Within r²SCAN, LiB₁₅ [Imma, #74] is found to have an average volume of lithium atoms by Bader partitioning of 3.7 Å3 and an average volume of boron atoms by Bader partitioning of 8.0 Å3. CaCo₂Ga₂ [P4/nmm, #129] was studied in r²SCAN, where its average volume of calcium atoms by Bader partitioning equals 13.2 Å3, its average volume of cobalt atoms by Bader partitioning equals 16.8 Å3 and its average volume of gallium atoms by Bader partitioning equals 18.0 Å3.